Computed values

Compound; Space group; Method; dE_g/dP [meV/GPa]; Calculated band gap volume deformation potential [eV]; Calculated V(∂Eg^dir/∂V) [eV]; Bulk modulus −V(∂P/∂V) [GPa]
antiperovskite Ca₃BiN; -; r2SCAN; -23.9; 1.42; 1.42; 59.4
BaSrOTe; P4/nmm, No. 129; r2SCAN+rVV10; -72.6; 3.13; 2.99; 43.1